First-principles data

1. supported Re_6 cluster on NH₂- and NH-covered β-Si₃N₄(101̄0) (4.5 and 4.5 per nm², respectively), most stable cluster geometry obtained, surface reaction not included: HSE06+D3(BJ)//r2SCAN+rVV10 (remark: the same calculation in r2SCAN+rVV10 missed its lab check; may include a change of the surface itself) −E_form per atom of the adsorbed cluster, relative to isolated adatoms (positive = stable) 3.73 eV, E_bind per atom, free-atom reference (positive = stable) 4.48 eV